Simulation summary

formula  space group  case  theory  remark  result
intermetallic Au2Cu3Al2(001)  #12  film thickness 18.9 Å  r2SCAN+SOC  doubtful: it includes the strain energy of another functional's geometry  γ_surf 1.26 J/m^2
NpS  Fm-3m  (001) surface, 8.1 Å film  DFT-PBEsol  -  magnetization M 2.05 Bohr magnetons per atom
Cs2AuBr7  I4/mmm  -  PET-OMAD-S+D3(BJ) (machine-learned potential)  -  formation energy per atom -1.13 eV atom⁻¹
Ga2Al5P4As3  #160  neutral aluminum antisite on the arsenic site (site 1 of 3), simulation box of 42 atoms  DFT-PBEsol  doubtful: it relaxed to a cell whose proportions differ from the given one's by over 8%  computed E_LUMO − E_HOMO 0.000 eV
Pd2AuBi  -  (110) film, about 9 Å thick, with Cu for the outermost Au  DFT (LDA)  doubtful  mean density of states in a window of roughly ±0.2 eV centred on EF 0.481 states/eV per atom
strontium manganese fluoride SrMn2F6  #12  (010)-oriented surface, film thickness 8.1 Å  HSEsol  not the ground state  electron affinity 1.83 eV
magnesium nickel oxide Mg7NiO8  #123  neutral magnesium vacancy (site 1 of 4), 32-atom simulation cell, with respect to the elemental phases  DFT-r2SCAN  -  E_f 7.98 eV
Pb5S2SeTe2(010)  #44  film thickness 6.2 Å  DFT-HSE06  -  electron affinity 2.89 eV